First-principles data

crystal	symmetry	case	functional	result
rhombohedral Sr2Ir3Ga	R-3m, #166	-	DFT (r2SCAN)	formation energy -0.41 eV per atom
hexagonal La3WO6(BO3)	P6_3, #173	-	DFT (r2SCAN)	density 6.60 g/cm³; energy above competing phases -17 meV/atom; cohesive energy 7.00 eV/atom
monoclinic MgIn2O2Cl4 (001)	C2/m, #12	against: CdTe	r2SCAN+rVV10	ionisation energy by the slab's functional 8.32 eV; electron affinity by the slab's functional 4.50 eV
trigonal TlAsTeO6	P312, #149	-	DFT (r2SCAN)	density 5.99 g/cm³; energy above competing phases -13 meV/atom; cohesive energy 3.84 eV/atom
ThCr2Si2-type ScCo2Si2 (001)	-	-	PET-MAD	transition-state energy for splitting NH3 by a learned potential, which relaxed the structures -0.15 eV; adsorption energy of whole NH3 by a learned potential, which relaxed the structures -1.04 eV; energy of NH3's fragments side by side by a learned potential, which relaxed the structures -1.00 eV
orthorhombic SnGeS2	Pmc2_1, #26	-	hybrid DFT (HSE06)	calculated least direct gap 1.66 eV
tetragonal SrYAsS	P4/mmm, #123	-	DFT (r2SCAN)	formation energy -2.04 eV per atom
6 µm of 3C-SiC, doped to 1e16 cm⁻³	-	-	DFT-PBEsol	energy above the binaries 0.0 meV per atom
strained GaSb with ε = +1.4%	-	-	golden rule with model ε(q) on k·p from HSE with spin-orbit coupling, exact exchange interpolated by composition	log10 of the direct electron Auger coefficient Cn -28.99 cm⁶/s
C49 zirconium disilicide (021)	-	-	RPBE	adsorption energy of H by RPBE -0.45 eV; adsorption energy of N by RPBE -0.74 eV; adsorption energy of H less that of N by RPBE 0.30 eV
MoS2: monolayer MoS2 with 1 Mo, 1 N and 2 O added, and 2 S removed, structure 2edee8	-	-	DFT (r2SCAN)	energy from the start -0.88 eV
tetragonal La2InGe2 (100)	P4/mbm, #127	-	DFT-PBE	surface energy 0.80 J/m²